DFT results

When monoclinic CaLaVMoO₆ [P2₁] is calculated with r2SCAN meta-GGA, the largest atomic moment is 1.25 μB, the magnetisation is 0.00 T and the lead of parallel spins over the best other order is -68 meV per magnetic atom.

We ran r2SCAN meta-GGA on cubic CoCuBe₆ [Fm3̄m] and found that its largest atomic moment is 1.01 μB, its magnetisation is 0.17 T, its size of the spin polarisation at Fermi level is 23 % and its lead of parallel spins over the best other order is 32.7 meV per magnetic atom.

When orthorhombic RaTl [Cmcm] is calculated with r2SCAN meta-GGA, the largest atomic moment is 0.18 μB, the magnetisation is 0.00 T, the size of the spin polarisation at Fermi level is 0.00 % and the lead of parallel spins over the best other order is -31 meV per magnetic atom.

When orthorhombic SrFe₂O₄ [Pnma] is calculated with r²SCAN+U, the largest atomic moment is 4.00 μB, the magnetisation is 0.00 T and the lead of parallel spins over the best other order is -82 meV per magnetic atom.